{"compound": "B4 zinc oxide", "system": "As-on-O substitution, μ_tot(q = +1) = 2 μB, μ_tot(q = 0) = 1 μB", "method": "HSE06 + one-dimensional multiphonon theory", "remark": "from an extrapolated curve; depends on where the coupling is taken; such values missed their lab check badly, and real capture can be far faster", "direct multiphonon hole capture cross-section at 300 K, charge state 0 [cm²]": 3e-17, "direct multiphonon hole capture cross-section at 150 K, charge state 0 [cm²]": 1.2e-17, "direct multiphonon hole capture cross-section at 450 K, charge state 0 [cm²]": 7.5e-17, "hole trapping coefficient at 300 K via direct multiphonon emission, trap charge state 0 prior to capture [cm³/s]": 2.7e-10, "Ea(σp) near 300 K, q = 0 before capture [eV]": 0.05}
{"compound": "the gas-phase dissociative electron attachment e⁻ + AsH2(hmds) → AsH(hmds) + H⁻", "system": "hmds: bis(trimethylsilyl)amido", "method": "B2GP-PLYP-D3(BJ)//ωB97X-D3(BJ)", "remark": "not checked against measurements", "thermochemical threshold Eth(0 K) [eV]": 2.25}
{"compound": "monoclinic HfO2", "space_group": "P21/c", "system": "C on O's site next to Nb on Hf's site, charge -2, spin 1/2, on the O site with 4 Hf at a mean 2.20 Å, about C1 symmetry, nucleus: O with 3 Hf at 2.12 to 2.14 Å and 1 Nb at 2.36 Å, 2.36 Å from the atom with the most spin", "method": "DFT-HSE06", "¹⁷O isotropic hyperfine coupling constant [MHz]": -6.80, "A_dip(¹⁷O) (A∥ = A_iso + 2A_dip) [MHz]": -2.12, "¹⁷O quadrupolar coupling constant CQ [MHz]": -0.68, "EFG asymmetry parameter η": 0.65, "Voronoi spin population of the atom [electrons]": 0.018, "local s-channel spin population (PAW-sphere projection) [electrons]": 0.001}
{"compound": "clean Mo(110) single-crystal surface", "system": "ordered monolayer of C6H6O (R-OH → RO* + ½ H2, R = phenyl)", "method": "optB88-vdW on rev-vdW-DF2 geometries", "remark": "not checked against measurements; a small difference, which magnifies errors; at one density or more, a ring has leant over, and binds through its carbons", "differential reaction energy per molecule from 3.58 to 4.09 molecules/nm² (negative = favorable) [eV]": -3.0, "differential reaction energy per molecule from 4.09 to 4.77 molecules/nm² (negative = favorable) [eV]": -2.5}
{"compound": "4H-SiC(000-1), with one H on each top C atom", "system": "etch step (*Si)CH3 + *Si-H → *Si-*Si + CH4(g) (CH4 leaving, with a neighbour's H; once the site has reacted with 2 H2), 0.98 nm² cell", "method": "rev-vdW-DF2//r2SCAN+rVV10", "remark": "r2SCAN+rVV10 missed its lab check on barriers; on the hexagonally stacked one of this polytype's two terraces", "energy barrier [eV]": 1.22}
{"compound": "gas-phase reaction NiHI → Ni + HI", "method": "CCSD(T)//PBE0-D3(BJ)", "remark": "not checked against measurements; the saddle lies below the separated products; a large T1 diagnostic; the program warned about an electronic state", "ΔH‡ (298 K), one step [kJ/mol]": 161.9}
{"compound": "atomic Cl on the N-terminated ε-TaN(10-11) surface", "system": "1.2 Cl atoms/nm², most stable site", "method": "rev-vdW-DF2", "greatest distance moved by a host atom [Å]": 0.07, "host-lattice strain energy [eV]": 0.14}
{"compound": "Si-site S at the commensurate tetragonal WSi2(110)/TiN(111) heterointerface, Ti-terminated on the TiN side", "system": "solute at the most compressed of the Si sites, 0.71 nm² of interface per solute, matching 4:9 surface unit cells, rotated 0.2°, TiN at 1.2% and 0.4% strain", "method": "DFT-r2SCAN", "remark": "not checked against measurements; an idealized interface, with no sites tried inside the TiN", "energy of the segregated solute minus that of the solute on a substitutional site in bulk WSi2 [eV]": -1.43}